Crystal & Symmetry & System & Functional & Remark & Result \\
\hline
3C-SiC & F-43m & (110) surface, 9.3 Å film, hydrogen-capped & r2SCAN+D4 & doubtful: it includes the strain energy of another functional's geometry & surface energy referenced to the bulk and molecular H2 0.112 J m⁻² \\
Cd3F2Br4 & I4/mmm & (100) face, 12.2 Å thick layer & DFT-PBE & - & ionization potential (IP) 6.99 eV \\